Calculated properties

PBEsol run on L12 TaIr3 (Pm-3m) finished: average DOS within approximately ±0.2 eV of the Fermi level = 0.379 states/eV per atom, average band velocity magnitude at E_F = 5.871 10⁵ m/s